First-principles data

* chalcopyrite CuGaSe2 (110) (I-42d), 7.8 Å slab: GGA-PBE ionization energy 5.04 eV
* MgZn2O3 (Imm2), (010) surface, 4.9 Å film: HSE ionization energy 6.81 eV
* ScCuS2 (11-20) (P3m1), 9.3 Å slab: LAK ionization energy 5.07 eV
* Hf2TiS3Se3 (Cm), sheet, 2 layers: rev-vdW-DF2 ionization energy 5.74 eV